Computed values

We ran transition-state theory on r²SCAN+rVV10 (no better than guessing on published processes) on the initial uptake of (2,4-dimethylpentadienyl)(ethylcyclopentadienyl)ruthenium after the inhibitor acetylacetone (enol) (100 Pa; a full layer wherever it stays) on clean Ru(0001) vs. amorphous SiO2 with 4.1 OH/nm² (p_precursor = 10 Pa) (remark: this method missed its lab check on sticking probabilities; first steps on ideal surfaces, not a film's selectivity; one patch of a glass that a learned potential made; the limits are for a further step that takes 1 s or no time; the slab has a lower form; this approach missed its lab check on selectivity; uptake on Ru(0001) may be too high; uptake on SiO2 is rough) and found that its lower limit of log10 of the uptake rate on Ru(0001) over that on SiO2 (150 °C) is -12.1 and its upper limit of log10 of the uptake rate on Ru(0001) over that on SiO2 (150 °C) is -4.4.